CoCl₃ (cobaltic chloride) (R3̄), 2D sheet, 2-layer-thick film
functional: MVS
IP: 7.3 eV

As3 Ga5 P1 Sb1 (Cm), (0 1 0)-oriented surface, film 8.1 angstroms in thickness
functional: r2SCAN meta-GGA
IP: 5.2 eV

KMnCl₃ (potassium manganese trichloride) (P4/mbm), (1 0 0)-oriented surface, film 6.9 angstroms in thickness
functional: BLYP
remark: not the ground state
IP: 4.7 eV

AuAgBiSe3 (P21/m), (010) surface, 8.2 Å film
functional: r2SCAN meta-GGA
IP: 5.1 eV

Bi1 Cs2 I6 In1 (R3̄), (101̄0)-oriented surface, film 10.2 angstroms in thickness
functional: BEEF-vdW
IP: 5.4 eV

Al2PAs (Pmn21), (100) surface, 9.8 Å film
functional: GGA-PBEsol
IP: 5.6 eV

B1 Bi1 S4 Sr1 (C2/m), (0 0 1)-oriented surface, film 14.6 angstroms in thickness
functional: TASK
IP: 6.1 eV

Br6 Fr2 Pd1 (Fm3̄m), (1 1 1)-oriented surface, film 6.2 angstroms in thickness
functional: GGA-PBEsol
IP: 6.1 eV

Ga5 In1 Se3 Te3, 2D sheet
functional: DFT-LDA
remark: doubtful
IP: 5.3 eV

vacancy-ordered double perovskite Cs2TeBr6 (Fm-3m), (111) surface, 12.6 Å film
functional: GGA-PBEsol
IP: 6.0 eV

β-silver aluminium oxide, (1 0 0)-oriented surface, film 8.0 angstroms in thickness
functional: r2SCAN meta-GGA
IP: 5.5 eV

Al3 As2 P1 (I4̄m2), (1 0 0)-oriented surface, film 6.0 angstroms in thickness
functional: GGA-PBEsol
IP: 5.4 eV

Hf1 Pt2 Se8 Ti1 (C2), 2D sheet, 2-layer-thick film
functional: rev-vdW-DF2
remark: doubtful: the cells may differ in a second way, such as a distortion that only some of them made, so their differences needn't come from the stated change
IP: 5.6 eV

AcOCl (actinium oxychloride) (P4/nmm), (1 0 0)-oriented surface, film 8.4 angstroms in thickness
functional: GGA-PBEsol
IP: 5.3 eV

MoTe2, sheet
functional: MS0
IP: 5.0 eV

Bi2 F8 Ni1, neutral V_Bi defect in a sheet, 33 atoms/cell
functional: HSE06 hybrid DFT
remark: doubtful: the cell isn't fully relaxed
IP: 9.4 eV